DFT-PBE predicts that Cr3AlB4 (#47) has a mass per unit volume of 5.39 g cm⁻³, a formation energy with respect to competing phases of 3 meV per atom, an atomization energy per atom of 5.55 eV per atom and a DOS at the Fermi level of 0.52 per eV per atom.